Computed values

Q: What does r2SCAN give for copper-site zinc (ZnCu) in Al₃Cu₂ (P3̄m1, #164) (1 in 12)?
A: The substitution energy is 1.15 eV.

Task: estimate the PBEsol result for copper-site platinum (PtCu) in CuSc₂Si₃ (Fmmm, #69) (1 in 6).
Answer: substitution energy -1.22 eV

Q: What does PET-MAD-S 1.6 (machine-learned potential) give for In₄Cu₂Sr₃ (C2/m, #12)?
A: The formation energy is -0.39 eV per atom.

Task: estimate the PET-OMat-S (machine-learned potential) result for a neutral Te vacancy (3-fold site) in Al2Te3 (I41md) (40-atom cell, Te-rich).
Answer: formation energy 2.60 eV

Q: What does PBEsol give for Hf15PdN16 (Fmm2)?
A: The density of states within about 0.4 eV of the Fermi level is 0.289 states/eV per atom.

Task: estimate the r2SCAN result for Zn₅AuNi₆ (P2/m, #10).
Answer: volume 12.0 Å³ per atom

Q: What does HSE06 give for the AuFeSb₄ (010) surface (P2₁/c, #14) (12.8 Å film) (remark: doubtful)?
A: The work function is 4.13 eV.

Q: What does PET-OMat-S (machine-learned potential) give for the VTi₂Si₂ (100) surface (P4/mbm, #127) (9.6 Å film)?
A: The surface energy is 2.49 J/m².

Task: estimate the AM05 result for molybdenum-site bismuth (BiMo) (site 2 of 6) in Mo₆Nb₂CN₇ (P3m1, #156) (16.7% Bi).
Answer: density of states within about 0.4 eV of the Fermi level 0.344 states/eV per atom

In the lab, undoped Si (Si24, orthorhombic, Cmcm) shows a band gap of 1.3 eV (direct, approximate value).
Q: What does HSE06 give for an iron substitutional (FeSi) (site 1 of 3) in open-framework Si (Si24) (1 in 36)?
A: The calculated widest gap near the Fermi level is 0.828 eV and the calculated gap between filled and empty levels is 0.828 eV.

Q: What does r2SCAN give for a neutral molybdenum vacancy defect (VMo) (site 2 of 2) in Mo₂WTaN₄ (C2, #5) (24-atom cell)?
A: The mean outward shift of the defect site's first shell of neighbours is 0.062 Å and the largest shift of a host atom is 0.099 Å.

Q: What does PET-OMAD-S (machine-learned potential) give for IrMo₂VZr₂ (Cmcm, #63)?
A: The bulk modulus is 183 GPa.

Q: What does LDA give for AlRu₄Ti₃ (Pmmm, #47) (remark: doubtful: it includes the strain energy of another functional's geometry)?
A: The formation energy is -0.74 eV per atom.

Q: What does PBEsol give for Ag substituting for Fe in Fe2P2O7 (C2/m) (1 in 6)?
A: The net spin moment of the cell is 21 μB and the largest spin moment on one atom is 3.749 μB.

Task: estimate the r²SCAN+SOC result for silver-site copper (CuAg) in Ag₂Au₂Sr (I4/mmm, #139) (1 in 10).
Answer: density of states within about 0.4 eV of the Fermi level 0.327 states/eV per atom

Task: estimate the TASK result for Br substituting for S in Sc3CrS6 (R-3) (16.7% Br).
Answer: calculated gap between filled and empty levels 0.476 eV

In the lab, bulk Pd3Y (Pm-3m) shows a band gap of 0 eV (a metal, no gap).
Q: What does MS1 give for the L12 Pd₃Y (111) surface (7.0 Å film)?
A: The calculated band gap is 0.00 eV.

Task: estimate the r2SCAN result for a neutral calcium interstitial (Caᵢ) in Ga₂InCa₅ (Fmmm, #69) (32-atom cell).
Answer: density of states within about 0.4 eV of the Fermi level 0.646 states/eV per atom

Task: estimate the r2SCAN result for HfSe2 (Pca21).
Answer: mean electron effective mass 0.84 electron masses

Task: estimate the PBEsol result for the InZnAsTe (112̄0) surface (R3m, #160) (8.6 Å film).
Answer: ionization potential 5.05 eV

Q: What does r2SCAN give for the GaZr₃O (100) surface (Cmcm, #63) (6.9 Å film)?
A: The surface energy is 1.95 J/m².

Q: What does rev-vdW-DF2 give for a neutral iodine interstitial (Iᵢ) in Ra₂AsI (R3̄m, #166) (28-atom cell)?
A: The net spin moment of the cell is 1 μB.

Q: What does BEEF-vdW give for platinum-site cobalt (CoPt) in InPtZr (F4̄3m, #216) (1 in 8)?
A: The substitution energy is 1.71 eV.

Q: What does PET-OMat-S (machine-learned potential) give for the (110) surface of HfTiPdCu (P4mm) (6.8 Å film)?
A: The surface energy is 1.66 J/m².